monoclinic La<sub>2</sub>NiScO<sub>6</sub> (space group P2<sub>1</sub>/c, #14) by r²SCAN+U → mean Bader basin volume (La) 17.7 Å³, mean Bader basin volume (Ni) 7.5 Å³, mean Bader basin volume (Sc) 7.9 Å³, mean Bader basin volume (O) 12.2 Å³
orthorhombic Ba<sub>6</sub>Zn<sub>5</sub>Ga (space group Cmmm, #65) by DFT (r2SCAN) → mean Bader basin volume (Ba) 31.1 Å³, mean Bader basin volume (Zn) 36.2 Å³, mean Bader basin volume (Ga) 39.6 Å³
tetragonal Sr<sub>4</sub>CaMg (space group P4/mmm, #123) by DFT (r2SCAN) → mean Bader basin volume (Sr) 38.7 Å³, mean Bader basin volume (Ca) 70.5 Å³, mean Bader basin volume (Mg) 61.9 Å³
trigonal Rb<sub>3</sub>ScNb<sub>2</sub>O<sub>8</sub> (space group P-3m1, #164) by DFT (r2SCAN) → mean Bader basin volume (Rb) 24.9 Å³, mean Bader basin volume (Sc) 8.6 Å³, mean Bader basin volume (Nb) 11.4 Å³, mean Bader basin volume (O) 17.6 Å³
Sc4MgCu5 (space group P4/mmm) by DFT (r2SCAN) → mean Bader basin volume (Sc) 11.5 Å³, mean Bader basin volume (Mg) 6.3 Å³, mean Bader basin volume (Cu) 22.9 Å³
monoclinic CrCo<sub>3</sub>P<sub>4</sub> (space group Pm, #6) by DFT (r2SCAN) → mean Bader basin volume (Cr) 8.8 Å³, mean Bader basin volume (Co) 9.6 Å³, mean Bader basin volume (P) 13.6 Å³
NaPu₂F₈ (space group P1̄) by r²SCAN+U → mean Bader basin volume (Na) 9.0 Å³, mean Bader basin volume (Pu) 15.9 Å³, mean Bader basin volume (F) 13.8 Å³
monoclinic Ni<sub>6</sub>CuGa<sub>3</sub> (space group P2<sub>1</sub>/m, #11) by DFT (r2SCAN) → mean Bader basin volume (Ni) 11.4 Å³, mean Bader basin volume (Cu) 11.0 Å³, mean Bader basin volume (Ga) 11.5 Å³
monoclinic Ba<sub>2</sub>Ni<sub>2</sub>In<sub>3</sub> (space group C2/m, #12) by DFT (r2SCAN) → mean Bader basin volume (Ba) 29.2 Å³, mean Bader basin volume (Ni) 19.9 Å³, mean Bader basin volume (In) 27.3 Å³
MgCuSn2P4 (space group I-4) by DFT (r2SCAN) → mean Bader basin volume (Mg) 6.8 Å³, mean Bader basin volume (Cu) 14.7 Å³, mean Bader basin volume (Sn) 22.5 Å³, mean Bader basin volume (P) 29.4 Å³
hexagonal CaCuBi (space group P6<sub>3</sub>/mmc, #194) by r²SCAN+rVV10 → mean Bader basin volume (Ca) 14.8 Å³, mean Bader basin volume (Cu) 20.0 Å³, mean Bader basin volume (Bi) 38.3 Å³
tetragonal ZnAs<sub>2</sub> (space group I4<sub>1</sub>22, #98) by DFT (r2SCAN) → mean Bader basin volume (Zn) 15.9 Å³, mean Bader basin volume (As) 24.3 Å³
orthorhombic Y<sub>3</sub>Sc (space group Imm2, #44) by DFT (r2SCAN) → mean Bader basin volume (Y) 30.1 Å³, mean Bader basin volume (Sc) 32.0 Å³
monoclinic La<sub>6</sub>Cu<sub>6</sub>O<sub>17</sub> (space group C2/m, #12) by DFT (r2SCAN) → mean Bader basin volume (La) 18.1 Å³, mean Bader basin volume (Cu) 11.4 Å³, mean Bader basin volume (O) 13.6 Å³
Y3Au2Ga4 (space group C2/m) by DFT (r2SCAN) → mean Bader basin volume (Y) 15.7 Å³, mean Bader basin volume (Au) 28.3 Å³, mean Bader basin volume (Ga) 20.5 Å³
rhombohedral Cs<sub>2</sub>Ca(SeO<sub>3</sub>)<sub>2</sub> (space group R-3m, #166) by DFT (r2SCAN) → mean Bader basin volume (Cs) 32.6 Å³, mean Bader basin volume (Ca) 12.1 Å³, mean Bader basin volume (Se) 15.6 Å³, mean Bader basin volume (O) 17.1 Å³
Y3Cu4Si2 (space group C2/m) by DFT (r2SCAN) → mean Bader basin volume (Y) 15.3 Å³, mean Bader basin volume (Cu) 18.5 Å³, mean Bader basin volume (Si) 23.0 Å³
tetragonal EuMnBi<sub>2</sub> (space group I4/mmm, #139) by r²SCAN+rVV10 → mean Bader basin volume (Eu) 21.9 Å³, mean Bader basin volume (Mn) 17.2 Å³, mean Bader basin volume (Bi) 37.0 Å³
monoclinic Ba<sub>3</sub>Ga<sub>2</sub>Ge<sub>2</sub> (space group C2/m, #12) by DFT (r2SCAN) → mean Bader basin volume (Ba) 30.5 Å³, mean Bader basin volume (Ga) 28.9 Å³, mean Bader basin volume (Ge) 35.4 Å³
monoclinic K<sub>2</sub>CeS<sub>3</sub> (space group C2/m, #12) by r²SCAN+rVV10 → mean Bader basin volume (K) 21.2 Å³, mean Bader basin volume (Ce) 18.9 Å³, mean Bader basin volume (S) 34.9 Å³
orthorhombic Au<sub>6</sub>Zn<sub>5</sub> (space group Immm, #71) by DFT (r2SCAN) → mean Bader basin volume (Au) 20.6 Å³, mean Bader basin volume (Zn) 11.2 Å³
ScZrPt4Ga2 (space group P-6m2) by DFT (r2SCAN) → mean Bader basin volume (Sc) 10.4 Å³, mean Bader basin volume (Zr) 13.2 Å³, mean Bader basin volume (Pt) 21.8 Å³, mean Bader basin volume (Ga) 13.1 Å³
CaCuP4O12 (space group C2/c) by r²SCAN+U → mean Bader basin volume (Ca) 11.9 Å³, mean Bader basin volume (Cu) 8.9 Å³, mean Bader basin volume (P) 2.9 Å³, mean Bader basin volume (O) 16.1 Å³
tetragonal Ca<sub>5</sub>Ge<sub>3</sub> (space group I4/mcm, #140) by DFT (r2SCAN) → mean Bader basin volume (Ca) 16.5 Å³, mean Bader basin volume (Ge) 45.6 Å³
tetragonal SrPdPtIn<sub>2</sub> (space group P4/nmm, #129) by DFT (r2SCAN) → mean Bader basin volume (Sr) 19.8 Å³, mean Bader basin volume (Pd) 24.2 Å³, mean Bader basin volume (Pt) 30.6 Å³, mean Bader basin volume (In) 21.2 Å³
Ho4Ni13C4 (space group Cmmm) by DFT (r2SCAN) → mean Bader basin volume (Ho) 14.7 Å³, mean Bader basin volume (Ni) 12.8 Å³, mean Bader basin volume (C) 9.3 Å³
Ba₂Cu₂UTe₅ (space group C2/m) by r²SCAN+rVV10 → mean Bader basin volume (Ba) 28.1 Å³, mean Bader basin volume (Cu) 16.0 Å³, mean Bader basin volume (U) 22.5 Å³, mean Bader basin volume (Te) 40.1 Å³
triclinic Sr<sub>2</sub>CoTeO<sub>6</sub> (space group P-1, #2) by r²SCAN+U → mean Bader basin volume (Sr) 15.8 Å³, mean Bader basin volume (Co) 8.8 Å³, mean Bader basin volume (Te) 8.2 Å³, mean Bader basin volume (O) 12.9 Å³
Co3Sb5As (space group P2/m) by DFT (r2SCAN) → mean Bader basin volume (Co) 12.9 Å³, mean Bader basin volume (Sb) 23.0 Å³, mean Bader basin volume (As) 20.3 Å³
L12 Ti<sub>3</sub>Al by DFT (r2SCAN) → mean Bader basin volume (Ti) 14.6 Å³, mean Bader basin volume (Al) 22.4 Å³
rhombohedral Ba<sub>3</sub>CeMnS<sub>6</sub> (space group R-3c, #167) by r²SCAN+rVV10 → mean Bader basin volume (Ba) 26.1 Å³, mean Bader basin volume (Ce) 19.7 Å³, mean Bader basin volume (Mn) 11.1 Å³, mean Bader basin volume (S) 29.5 Å³
orthorhombic Sc<sub>7</sub>Ga<sub>3</sub>N<sub>2</sub> (space group Cmmm, #65) by DFT (r2SCAN) → mean Bader basin volume (Sc) 11.8 Å³, mean Bader basin volume (Ga) 32.0 Å³, mean Bader basin volume (N) 13.9 Å³